## pristine W(110), surface W atom (bonded to 10 W, and to Mo of the adsorbate; level with the adsorbate-free surface's top heavy atom) beside reacted MoF6 (split into F4Mo (on W) and 2 × F (on W)), surface coverage 0.88 nm⁻²
r²SCAN+rVV10 results
remark: other products may be lower
shortest bond length W-W: 2.67 Å
longest bond length W-W: 3.26 Å
bond length W-Mo (to the adsorbate): 2.49 Å